Computed values

According to DFT (PBE), Bi incorporated on the W sublattice in MoWS2Te2 (P3m1) (1-in-4 replacement) (remark: doubtful: it includes the strain energy of another functional's geometry) has a substitutional energy of 3.85 eV. At the DFT (PBEsol) level, Al3Ga3P2N4 (Cm) shows a lattice parameter a of 5.814 angstrom, a lattice constant b of 10.17 angstrom and a cell length c of 5.444 angstrom. At the PET-OMAD-S (machine-learned potential) level, GaIn4Sb5 (R3m) shows a c44 of 18.69 GPa, a Hill-averaged Poisson ratio of 0.284 and an empirically predicted hardness HV of 3.196 GPa. According to rev-vdW-DF2, neutral Se on the S site (site 2 of 2) in MoW3S2Se6 (Cm) (supercell size: 24 atoms) has an average outward relaxation of the first-neighbor shell around the defect of 0.028 angstrom and a maximum host-atom displacement of 0.028 angstrom.